[transition-state theory on rev-vdW-DF2//r²SCAN+rVV10 (no better than guessing on published processes)] clean molybdenum (110) versus OH-terminated amorphous SiO2 (4.1 OH/nm²), initial uptake of MoOCl4 after the inhibitor aniline (100 Pa; a full layer wherever it stays), precursor pressure of 10 Pa (remark: this method missed its lab check on sticking probabilities; first steps on ideal surfaces, not a film's selectivity; one patch of a glass that a learned potential made; the slab has a lower form; this approach missed its lab check on selectivity; uptake on Mo(110) may be too high): log10(R_Mo(110)/R_SiO2) for uptake at 250 °C = 2.3